Calculated properties

According to r²SCAN+rVV10, a neutral Sb atom on Si's site in Si(001)-(2×1):H at +1.5% in-plane strain (computational cell spanning 2.44 nm^2) (remark: a state is metallic, and so sensitive to the k-mesh) has a mean length of the Sb atom's bonds to the host (in the third atomic layer (between the dimer rows)) of 2.61 Å, a mean length of the Sb atom's bonds to the host (in the third atomic layer (under a dimer row)) of 2.56 Å, a mean length of the Sb atom's bonds to the host (in the fourth atomic layer (between the dimer rows)) of 2.59 Å, a mean length of the Sb atom's bonds to the host (in the fourth atomic layer (under a dimer row)) of 2.54 Å, a mean length of the Sb atom's bonds to the host (in the sixth atomic layer) of 2.57 Å and a mean length of the Sb atom's bonds to the host (in the ninth atomic layer) of 2.57 Å.